Calculated properties

hcp Zn (P63/mmc), +4.5% biaxial strain in the (11-20) plane, other dimensions held / DFT-PBEsol (remark: doubtful) / maximum first-shell Zn–neighbour separation r_max: 3.031 Å